| Formula | Symmetry | Case | Theory | Result |
|---|---|---|---|---|
| monoclinic Li<sub>2</sub>NiZrS<sub>4</sub> | No. 10 | - | DFT-PBEsol | mass per unit volume 3.676 g/cm3; nearest-neighbor distance averaged over all atoms 2.374 Å; cell length a 6.197 Å; lattice constant b 3.445 Å; lattice parameter c 6.244 Å; β angle of the conventional unit cell 98.17 degrees |
| germanium selenide | - | atomically thin sheet, in-plane strain: +0.5%, biaxial | DFT-PBEsol | lowest optical phonon frequency at Γ (imaginary shown as negative) 70.90 1/cm |